Compound & Space group & Case & Method & Result \\
\hline
HfWSi2C4 & P3m1 & P3m1 order with 30% unlike pairs & DFT-HSE06 & computed bandgap 0.00 eV \\
tetragonal Nb$_{5}$Ru & P4/mmm & - & DFT-PBEsol & mean atomic volume 16.7 Å3/atom \\